How well do first-principles methods describe NpAsS (P4/nmm)?

Lattice constant c: expt.: 8.344 Å (ZrSiS type) | calculated: PBEsol 7.93 Å
Lattice constant a: expt.: 3.883 Å (ZrSiS type) | calculated: PBEsol 3.797 Å